Computed values

According to PBE0-D3(BJ)//ωB97X-D3(BJ), the gas-phase dissociative ionization e⁻ + GeF4(OH2) → GeF3(OH2) + F⁺ + 2 e⁻ (remark: not checked against measurements) has a reaction threshold energy from thermochemistry at 0 K of 22.43 eV.
At the PBE0-D3(BJ) level, gaseous Ga(dmap)3 (dmap: 1-dimethylamino-2-propoxo) shows a closest Ga-O separation between the central atom and its ligands of 1.813 Å, a maximum Ga-O distance between the central atom and its ligands of 1.845 Å, a closest Ga-N separation between the central atom and its ligands of 2.201 Å, a maximum Ga-N distance between the central atom and its ligands of 3.732 Å, a q_IAO of the central Ga of 1.06 e and a Q_Bader of the central Ga of 1.92 e.